Simulation summary

Crystal; Space group; Method; Remark; Result
orthorhombic manganese cobalt boride (MnCo2B2); Cmmm; r2SCAN; the magnetic order is undecided; net magnetic moment 1.21 μB per atom
Al6TaV3O16; P-1; a learned potential, quasi-harmonic to first order, on a structure that the potential relaxed and DFT didn't; -; "mean linear thermal expansion at 300 K by a learned potential 5.3 10⁻⁶/K; mean linear thermal expansion from 300 to 1000 K by a learned potential 7.1 10⁻⁶/K; mean Grüneisen parameter at 300 K by a learned potential 1.24; thermal pressure coefficient at 300 K by a learned potential 3.73 MPa/K"